[r2SCAN] amorphous oxide of In and Zn in the atomic ratio 2:1, Zn atom (bonded to 5 O; 2.83 Å from the defect) at interstitial H (charge +1; as a hydroxyl; nearest metals Zn at 2.4 Å, In at 2.5 Å, In at 2.6 Å, In at 2.7 Å and Zn at 2.8 Å) (remark: not checked against measurements; a learned potential made the glass; without the cell's charged background, about 0.2 eV higher per unit of positive charge; with the core hole its sign may differ): Zn 1s binding energy shift in the initial-state approximation, relative to the Zn mean in the pristine film = 0.04 eV, defect-induced initial-state shift in the Zn 1s binding energy of the same atom = 0.10 eV
[r2SCAN+rVV10 on rev-vdW-DF2 geometries] bare (111)-oriented palladium surface, ordered monolayer of the thiol C10H5F17S (R-SH → RS* + ½ H2, R = 1H,1H,2H,2H-perfluorodecyl) (remark: this kind of calculation missed its lab check; r2SCAN+rVV10's magnetism here may be an artefact): surface density that minimises the energy per adsorbed molecule (2.54, 3.05 and 3.81 compared) = 2.54 molecules/nm²
[HSE06 on r2SCAN geometries] cubic silicon (Si) (Fd3̄m, cubic), palladium on the silicon site at the undissociated screw dislocation, Burgers vector 1/2⟨110⟩, line along ⟨110⟩, core structure: glide set, reconstructed with a double period, one defect per 15.4 Å of line (remark: the same calculation in r2SCAN missed its lab check): E_b to the dislocation (q = 0, E_b > 0 attractive) = 1.88 eV
[r2SCAN] ruthenium (Ru) (P6₃/mmc, hexagonal), ordered alloy with Sc substituting for 1 of 16 Ru atoms, neutral Ru15Sc cell of symmetry P-6m2 (remark: good to about 1 Å³): volume change per Sc atom relative to the pure host = 4.9 Å³
[ωB97M-V with measured sublimation enthalpies and rev-vdW-DF2's formation energy of the solid] reaction Cu(hfac)(cod)(g) + 2/3 [AlH(CH3)2]3(g) → CuAl(s) + Al(hfac)(CH3)2(g) + cod(g) + 2 CH4(g), cod: 1,5-cyclooctadiene, hfac: hexafluoroacetylacetonate (remark: this method missed its lab check): reaction enthalpy at 298 K = -2.76 eV
[RPBE on rescaled r2SCAN geometries] cubic trinickel silicide (Ni₃Si) (Pm3̄m, cubic), Br at a vacancy trap on the Ni sublattice, Br next to 11 Ni and 1 Si, one Si atom moved from its own site to a site of Ni, including the vacancy's formation, Br taken from Br2 gas, removed Ni referred to the pure element (remark: not checked against measurements): dissolution energy neglecting zero-point vibrations = 4.71 eV, ΔE_sol (with r2SCAN ZPE correction) = 4.73 eV
[harmonic transition-state theory on rev-vdW-DF2] the reaction Al(Me-amd)(C2H5)* → Al(Me-amd)* + C2H5* on Al/Cu-terminated θ-CuAl2(101), Me-amd: N,N'-dimethylacetamidinate (remark: this method missed its lab check on barriers): log₁₀ of the forward rate constant k_f (s⁻¹) at 200 °C = 6.0, log₁₀ of the forward rate constant k_f (s⁻¹) at 300 °C = 7.3, log₁₀ of the forward rate constant k_f (s⁻¹) at 400 °C = 8.1, log10 k_b (s⁻¹ per site, unit coverages) at 300 °C = 9.2
[r2SCAN] amorphous Ga-Zn oxide (Ga:Zn = 2:1), Ga atom (bonded to 4 O; 2.62 Å from the defect) at interstitial H (charge -1; as a hydroxyl; nearest metals Ga at 2.5 Å, Ga at 2.5 Å, Ga at 2.6 Å, Ga at 3.0 Å and Ga at 3.1 Å) (remark: such values missed their lab check; a learned potential made the glass; metals trap two of the electrons; includes a lasting rearrangement of the glass): quadrupole interaction constant C_Q of the ⁷¹Ga nucleus = 13.3 MHz, η_Q = 0.74
[PBEsol] OsAl (Pm-3m), antisite disorder, long-range order parameter 0.00, where 1 is ordered and 0 random, begun with parallel moments (remark: the lattice partly rebuilt itself on relaxing; a cell changed shape, which a film might not allow; relaxed without spin): typical nearest-neighbor distance d(Al–Al) = 2.66 angstrom, typical nearest-neighbor distance from Al to Os = 2.57 angstrom, typical nearest-neighbor distance d(Os–Os) = 2.65 angstrom
[harmonic transition-state theory on rev-vdW-DF2] decomposition of surface-bound RhCl(CO)₂ to surface-bound Rh(CO)₂ and Cl on Si-terminated MnP-type RhSi(011) (b < a < c) bearing a H precoverage of 12.6 per nm², 1.58 nm² cell (remark: this method missed its lab check on clean surfaces' barriers; the layer rearranges into a higher form than its reference, and a lower one may exist; it may split as it lands; may be too fast, as any rise to the separated fragments isn't counted): log₁₀ of the forward rate constant k_f (s⁻¹) at 200 °C = 8.7, log₁₀ of the forward rate constant k_f (s⁻¹) at 300 °C = 9.4, log₁₀ of the forward rate constant k_f (s⁻¹) at 400 °C = 9.8
[r2SCAN+rVV10] CoCp(CO)2 adsorbed on hydroxylated β-Ga2O3(010), with 5.8 terminal OH and 5.8 bridging OH per nm², coverage 0.73 per nm², intact (remark: not checked against measurements): ΔE_ads (negative means binding) = -0.86 eV
[HSE06] ferroelectric orthorhombic hafnium oxide, (C(O) + F(O)) complex, charge +2, spin 1/2, on the O site with 3 Hf at a mean 2.10 Å and the O site with 3 Hf at a mean 2.10 Å, about C1 symmetry, nucleus: F with 3 Hf at 2.15 to 2.43 Å, part of the defect, 2.76 Å from the atom with the most spin (remark: the electron may be partly the host's own; in a test radical the isotropic part was over 25% off the all-electron value): smallest-magnitude ¹⁹F HFC tensor principal component = 43.2 MHz, principal value of A(¹⁹F) with the second-largest magnitude = 43.6 MHz, largest-magnitude ¹⁹F HFC tensor principal component = 97.9 MHz, core contribution to the ¹⁹F Fermi-contact hyperfine coupling = -10.1 MHz